Calculated properties

Al4InP3As2 (space group I-4m2)
functional: r²SCAN
lowest zone-center optical phonon frequency (negative if imaginary): 59.41 1/cm

CuPt2Ta (space group I4/mmm)
functional: HISS
average volume per atom: 14.6 A^3/atom

In5NiTi (space group P4/mmm)
functional: HSE06
E_f: -0.10 eV atom⁻¹

CuSr2O4 (space group I4/mmm)
functional: PBEsol
remark: without LO-TO splitting
top zone-centre optical mode: 561 1/cm

Pd3YMg2 (space group P4/mmm)
functional: PBEsol
bulk modulus K: 99 GPa

ZnNaSb (space group F-43m)
functional: BEEF-vdW
Hill-averaged shear modulus GH: 10.79 GPa
Hill-averaged Young's modulus: 28.99 GPa
second-order elastic constant C11: 53.06 GPa
second-order elastic constant C12: 19.90 GPa
second-order elastic constant C44: 8.03 GPa
polycrystalline Poisson's ratio ν (Hill average): 0.344

CoBaAsO6 (space group P312)
functional: SOGGA
bulk modulus K: 110 GPa

Ga2InN2As (space group P3m1), biaxially strained by +3.6% in the (10-10) plane, cell otherwise fixed
functional: PBEsol
lowest zone-center optical phonon frequency (negative if imaginary): 60.93 1/cm

In4AsPBi2 (space group I-4)
functional: PBEsol
average volume per atom: 31.8 A^3/atom

Ta2TiSi2 (space group P4/mbm)
functional: PET-MAD-S 1.6 (machine-learned potential)
Hill-averaged shear modulus GH: 127.6 GPa
Hill-averaged Young's modulus: 305.8 GPa
second-order elastic constant C11: 337.8 GPa
second-order elastic constant C12: 82.78 GPa
second-order elastic constant C13: 86.69 GPa
second-order elastic constant C33: 335.1 GPa

Pd2Cd3 (space group P-3m1)
functional: HISS
average volume per atom: 19.9 A^3/atom

ZnNa2OTe (space group P4/mmm)
functional: r²SCAN
optical reflectivity at a wavelength of 589 nm: 21.43 %
optical constant n at 589 nm: 2.613
extinction coefficient at 589 nm: 0.500
optical constant n at 193 nm: 1.614
extinction coefficient at 193 nm: 1.643

BiBa2Br (space group C2/m)
functional: r²SCAN
remark: doubtful
static dielectric constant ε0: 14.8

CdAg2SiSe4 (space group I-42m), +0.5% strain applied along the [001] axis
functional: B3LYP+SOC
calculated energy band gap: 1.44 eV

Al4As3Sb (space group Pmm2)
functional: r²SCAN
lattice constant a: 4.102 Å
b: 8.214 Å
lattice constant c: 5.796 Å
density ρ: 3.864 g cm⁻³
nearest-neighbor distance averaged over all atoms: 2.487 Å
shortest Al nearest-neighbour distance: 2.451 Å

Be2HgSSe2 (space group P3m1)
functional: LDA
E_f: -0.59 eV atom⁻¹